Calculated properties

[transition-state theory on rev-vdW-DF2//r²SCAN+rVV10] a-SiO2 with a surface OH coverage of 4.1 per nm², Mo(CO)6 adsorbed on a full inhibitor layer of pivalic acid (bound by tBuCOOH + OH* → C5H9O2* + H2O; 2.8 per nm²), 1.45 nm² periodic slab model (remark: not checked against measurements; one patch of a glass that a learned potential made; the slab has a lower form; with estimated vibrations): Arrhenius activation energy of molecular desorption (250 °C) = 0.36 eV, log10 of the rate constant of molecular desorption in s⁻¹ (150 °C) = 12.1, log10 of the rate constant of molecular desorption in s⁻¹ (250 °C) = 12.9
[transition-state theory on optB88-vdW//r²SCAN+rVV10] Mo(110) (clean surface), bis(diethylamino)silane adsorbed on a full inhibitor layer of aniline (bound by aniline → C6H6N* + ½ H2; 2.6 per nm²), 1.54 nm² periodic slab model (remark: not checked against measurements; with estimated vibrations): Arrhenius activation energy of molecular desorption (250 °C) = 0.81 eV, log10 of the rate constant of molecular desorption in s⁻¹ (150 °C) = 9.3, log10 of the rate constant of molecular desorption in s⁻¹ (250 °C) = 11.1, log10 of the rate constant of molecular desorption in s⁻¹ (350 °C) = 12.4
[transition-state theory on rev-vdW-DF2//r²SCAN+rVV10] a-Al2O3 with a surface OH coverage of 7.2 per nm², thiophene adsorbed, 1.11 nm² periodic slab model (remark: not checked against measurements; includes a surface proton's move; one patch of a glass that a learned potential made; the slab has a lower form): Arrhenius activation energy of molecular desorption (250 °C) = 0.52 eV, log10 of the rate constant of molecular desorption in s⁻¹ (150 °C) = 9.7, log10 of the rate constant of molecular desorption in s⁻¹ (250 °C) = 10.9, log10 of the rate constant of molecular desorption in s⁻¹ (350 °C) = 11.7, log10 of the rate constant of molecular desorption in s⁻¹ (450 °C) = 12.3
[transition-state theory on rev-vdW-DF2//r²SCAN+rVV10] TiN(111) covered by a complete O layer continuing the N sublattice, with H on one third of the O atoms, MoF6 adsorbed, 0.93 nm² periodic slab model (remark: not checked against measurements; includes a rearrangement of the surface): Arrhenius activation energy of molecular desorption (250 °C) = 1.36 eV, log10 of the rate constant of molecular desorption in s⁻¹ (150 °C) = 0.3, log10 of the rate constant of molecular desorption in s⁻¹ (250 °C) = 3.4, log10 of the rate constant of molecular desorption in s⁻¹ (350 °C) = 5.5, log10 of the rate constant of molecular desorption in s⁻¹ (450 °C) = 6.9
[transition-state theory on ωB97M-V//r²SCAN+rVV10] β-Si3N4(0001) with mixed OH/NH termination (6.0 and 6.0 groups per nm², respectively), dichlorobis(cyclopentadienyl)hafnium adsorbed, 1.50 nm² periodic slab model (remark: not checked against measurements; the slab has a lower form): Arrhenius activation energy of molecular desorption (250 °C) = 0.79 eV, log10 of the rate constant of molecular desorption in s⁻¹ (150 °C) = 8.3, log10 of the rate constant of molecular desorption in s⁻¹ (250 °C) = 10.2, log10 of the rate constant of molecular desorption in s⁻¹ (350 °C) = 11.4, log10 of the rate constant of molecular desorption in s⁻¹ (450 °C) = 12.2
[transition-state theory on optB88-vdW//r²SCAN+rVV10] Ru(0001) (clean surface), (cyclopentadienyl)tris(dimethylamido)hafnium adsorbed on a full inhibitor layer of iodoethane (bound by EtI → C2H4* + I* + ½ H2; 2.5 per nm²), less one molecule per cell,, 1.57 nm² periodic slab model (remark: not checked against measurements; with estimated vibrations): Arrhenius activation energy of molecular desorption (250 °C) = 1.90 eV, log10 of the rate constant of molecular desorption in s⁻¹ (150 °C) = 1.3, log10 of the rate constant of molecular desorption in s⁻¹ (250 °C) = 5.6, log10 of the rate constant of molecular desorption in s⁻¹ (350 °C) = 8.5
[transition-state theory on rev-vdW-DF2//r²SCAN+rVV10] W(110) (clean surface), (cyclopentadienyl)tris(dimethylamido)hafnium adsorbed on a full inhibitor layer of trimethoxy(phenyl)silane (bound by SiPh(OMe)3 → SiC9H13O3* + ½ H2; 1.3 per nm²), less one molecule per cell,, 1.48 nm² periodic slab model (remark: not checked against measurements; with estimated vibrations): Arrhenius activation energy of molecular desorption (250 °C) = 1.49 eV, log10 of the rate constant of molecular desorption in s⁻¹ (150 °C) = 6.2, log10 of the rate constant of molecular desorption in s⁻¹ (250 °C) = 9.7, log10 of the rate constant of molecular desorption in s⁻¹ (350 °C) = 11.9
[transition-state theory on ωB97M-V//r²SCAN+rVV10] a-HfO2 with a surface OH coverage of 6.7 per nm², tetrakis(tert-butoxo)hafnium adsorbed on a full inhibitor layer of butanethiol (bound by BuSH + OH* → C4H9S* + H2O; 3.3 per nm²), less one molecule per cell,, 1.19 nm² periodic slab model (remark: not checked against measurements; crowded by its periodic images; one patch of a glass that a learned potential made; with estimated vibrations): Arrhenius activation energy of molecular desorption (250 °C) = 1.13 eV, log10 of the rate constant of molecular desorption in s⁻¹ (150 °C) = 7.4, log10 of the rate constant of molecular desorption in s⁻¹ (250 °C) = 10.0, log10 of the rate constant of molecular desorption in s⁻¹ (350 °C) = 11.7
[transition-state theory on rev-vdW-DF2//r²SCAN+rVV10] bare Cu(111), RuO4 adsorbed on a full inhibitor layer of acetylacetone (enol) (bound by Hacac → C5H7O2* + ½ H2; 2.7 per nm²), less one molecule per cell,, 1.48 nm² cell (remark: not checked against measurements; the inhibitors move aside, over an unknown barrier; with estimated vibrations): Arrhenius activation energy of molecular desorption (250 °C) = 2.94 eV, log10 of the rate constant of molecular desorption in s⁻¹ (150 °C) = -18.1, log10 of the rate constant of molecular desorption in s⁻¹ (250 °C) = -11.3, log10 of the rate constant of molecular desorption in s⁻¹ (350 °C) = -6.8